Calculated properties

* gas-phase reaction TaCl₄I + HI → TaCl₃I₂ + HCl: ωB97M-V//ωB97X-D3(BJ) (remark: this method missed its lab check on transition metals' reaction enthalpies) ΔH_r(T = 298 K) 16.6 kJ mol⁻¹, free enthalpy of reaction Δ_rG at 100 °C and 1 bar 18.0 kJ mol⁻¹, free enthalpy of reaction Δ_rG at 200 °C and 1 bar 18.6 kJ mol⁻¹, free enthalpy of reaction Δ_rG at 300 °C and 1 bar 19.2 kJ mol⁻¹, free enthalpy of reaction Δ_rG at 400 °C and 1 bar 19.8 kJ mol⁻¹
* InGaZnO₄ quenched into the amorphous state at 3 K ps⁻¹, O atom (neighbours Zn at 1.88 Å (which has 4 O), Zn at 1.93 Å (4 O), Zn at 2.11 Å (4 O), In at 2.13 Å (3 O); 2.5 Å from the defect) at an O vacancy (charge 0; the missing O was bonded to 2 In and 2 Zn; nearest metals In at 1.9 Å, In at 1.9 Å, Zn at 2.2 Å, Zn at 2.3 Å and Ga at 3.4 Å): r2SCAN (remark: not checked against measurements; a learned potential made the glass; with the core hole its sign may differ) initial-state O 1s binding energy relative to the average for oxygen in the defect-free film 0.23 eV, initial-state ΔBE(O 1s) vs. the same atom without the defect 0.56 eV
* Si₄O₅N₂/Si(001), Si atom (bonded to 1 F at 1.62 Å, 1 O at 1.62 Å and 2 Si at 2.32 to 2.35 Å; bonded to the added F; 1.1 Å into the Si from the interface) at a regular Si-Si bond with added F (charge 0; spin moment 1 μB; 0.9 Å into the Si from the interface) in a stack: PBEsol ΔSCF on HSE06 geometries (remark: atoms' shifts narrowly missed their lab check; one small model of the interface; the mean of any spin-split line; a bond of the stack has broken; the frozen core made Si's shifts 12% too large in test molecules) Si 2p binding energy minus its mean over interior atoms of the silicon without the defect 1.70 eV
* beta-Ga2O3 in C2/m, Sb on Ga's site, charge +1, spin 1/2, on the Ga site with 6 O at a mean 2.00 Å, about Cs symmetry, nucleus: O with 3 Ga at 1.89 to 2.12 Å and 1 Sb at 2.17 Å, 2.17 Å from the atom with the most spin, mean of 2 alike: PBEsol on HSE06 geometries (remark: this charge is never the stable one) ¹⁷O isotropic hyperfine coupling constant -83.6 MHz, A_dip(¹⁷O) (A∥ = A_iso + 2A_dip) -11.4 MHz, ¹⁷O nuclear quadrupole coupling e²Qq/h -2.11 MHz, site spin magnetisation (Voronoi-cell integration) 0.079 electrons
* amorphous In-Ga-Zn oxide (In:Ga:Zn = 2:3:1), O atom (bonded to 2 Ga and 1 Zn; 3.74 Å from the defect) at an O vacancy holding two H (charge +2; as one H on metal and a hydroxyl; the missing O was bonded to 1 In, 2 Ga and 1 Zn; nearest metals Ga at 1.8 Å, Ga at 2.3 Å, In at 2.4 Å, Zn at 2.8 Å and Ga at 3.4 Å): r2SCAN (remark: not checked against measurements; a learned potential made the glass; without the cell's charged background, about 0.2 eV higher per unit of positive charge; with the core hole its sign may differ) initial-state O 1s binding energy relative to the average for oxygen in the defect-free film 0.31 eV, initial-state ΔBE(O 1s) vs. the same atom without the defect 0.46 eV
* clean Mo(110), band of the symmetric Mo-O stretch of O bonded to C and two Mo (mixed with the Mo-C stretch of C bonded to Co, three Mo and O; one mode per cell) at the reacting site after the step CoCp(CO)2 → Co(C5H5)(CO)* + CO*, A_cell = 1.1 nm²: r2SCAN+rVV10 (remark: not checked against measurements; the product may have lower forms) out-of-plane IR intensity per cell 0.2 km/mol
* a shorted capacitor of polar (Pca21) Hf0.5Zr0.5O2 (001) between RuAl(110) electrodes, 8 cation planes thick, ordered alloy, CsCl-type RuAl strained to fit the film, abrupt single-domain model, polarization counted from cubic fluorite, with 1/2 F added for each outermost cation at its top interface, polarized toward the top interface: PBEsol on r2SCAN+rVV10 geometries (remark: not checked against measurements; includes any change in the interface's reconstruction) energy change from the stoichiometric interface (relative to F2 at 0 K, uncorrected) -3.96 eV per F added
* ZrN (zirconium(III) nitride) in Fm3̄m, cubic, (110)[11̄0] shear at a constant hydrostatic pressure of 4 GPa, other stress components relaxed, stress and strain relative to the hydrostatic state: r2SCAN relative change in shear-plane spacing at 1.4% shear strain 0.0 %, relative change in shear-plane spacing at 3.5% shear strain 0.2 %, relative change in shear-plane spacing at 7% shear strain 0.8 %, relative change in shear-plane spacing at 10.5% shear strain 1.8 %
* quartz (silicon(IV) oxide) in P3₂21, trigonal, nearest-neighbor C_Si–Cuᵢ pair, q = 0, point group C1: RPBE at r2SCAN's lattice mean separation of the defect's carbon atom from 2 neighbouring oxygen atoms 1.296 Å
* second transition state for hydrolysis of the Si–O bond in the SiO₂ cluster model Si(OH)₃-OSi(OH)₃ in water, 6 further explicit waters, in pure water, associative path; at this point: H transfer: B3LYP-D4/C-PCM d(Si–O) for the bond to the leaving group 1.695 Å, imaginary frequency magnitude 532 cm-1
* diamond cubic elemental silicon in Fd3̄m, cubic, nearest-neighbor Au_Si–S_Si pair, lowest-energy configuration for each charge state: DD-r2SCAN (remark: the spin is unsure) ΔV_rel (q = +1, E_F = E_V) 3.2 Å³, V_rel (q = +1, E_F = CBM) 0.5 Å³, change in formation energy per unit tensile biaxial strain in the (001) plane for charge state +1 with the Fermi level at the valence band maximum -25 meV/%, lowest slope of formation energy vs. tensile strain among defect orientations, uniaxial stress along [110], charge +1, Fermi level at the valence band maximum -42 meV/%, maximum strain derivative of the defect formation energy over orientations, uniaxial tension along [110], charge state +1, Fermi level at the VBM 18 meV/%
* non-crystalline As₂Se₃, reaction As-As + H2 → As-H + H-As of one molecule with one As-As bond, at one 2.51 Å bond picked for a low transition state and as typical, with the attacked As bonded to 1 Se and 2 As, and the leaving As to 2 Se and 1 As at angles of 89° and 107° to the bond: PBE0-D3(BJ) on r2SCAN+rVV10 geometries (remark: a learned potential made the glass) calculated band gap at Γ of the host cell before the molecule is added 2.72 eV, calculated Γ-point band gap of the supercell in the pre-reaction complex 2.72 eV, calculated Γ-point band gap of the cell at the transition state 2.12 eV, calculated E_g (supercell, Γ, product state) 2.71 eV
* ZnSe (zinc monoselenide) in F4̄3m, cubic, N_Se at the Se core of the 30° Shockley partial dislocation, Burgers vector 1/6⟨112⟩, line direction ⟨110⟩, glide plane (111), lowest-energy core found, one defect per 16.0 Å of line: HSE06 on r2SCAN geometries (remark: the same calculation in r2SCAN missed its lab check in Si; includes the potential of a charged line, which depends on the cell) segregation energy to the dislocation for charge state -1, sign chosen so that positive means attraction -0.22 eV
* gaseous AsH2Br, name: bromoarsine: binary-encounter-Bethe (BEB) theory on G0W0 levels//ωB97X-D3(BJ) (remark: not checked against measurements) k_ion (Maxwellian electrons, k_BT = 2 eV) 3.4e-16 m³/s, k_ion (Maxwellian electrons, k_BT = 3 eV) 2.7e-15 m³/s, k_ion (Maxwellian electrons, k_BT = 5 eV) 1.7e-14 m³/s, k_ion (Maxwellian electrons, k_BT = 10 eV) 7.8e-14 m³/s
* oxidation of the Ge–Si bond in the SiGe cluster model GeH₂F-SiH₃ by H₂O₂ in aqueous solution, stepwise oxidation mechanism, 3 additional explicit waters, etchant concentration 1 mol/L: ωB97M-V/C-PCM//B3LYP-D4 (remark: this method missed its lab check; in ωB97M-V/SMD it lies below a neighboring minimum, so is no barrier from that side) activation free energy ΔG‡ from the isolated reactants to TS1 at 25 °C (H transfer with formation of the Si-O bond) 62.9 kJ mol⁻¹
* dangling-bond center As2O≡In• near the interface between HfO₂ and an In-terminated InAs(001) substrate, 0.3 Å into the InAs from interface 1, the upper cation-terminated (001) face of InAs against HfO2, total charge 0, reaction: among the atoms of In• + HF, a step that breaks As-In and F-H and forms As-H: LC-ωPBE (remark: one path at one site in one model; a more direct path may be much lower; not checked against measurements) reverse reaction barrier 0.99 eV